DFT results

Crystal, Symmetry, Functional, Density of states N(E) averaged over approximately E_F ± 0.4 eV [states/eV per atom], Voigt–Reuss–Hill shear modulus [GPa], Hill-averaged Young's modulus [GPa], C11 [GPa], C12 [GPa], C13 [GPa]
tetragonal AuMn3N, P-4m2, DFT-PBEsol, 0.897, 82.64, 207.4, 263.9, 88.72, 75.32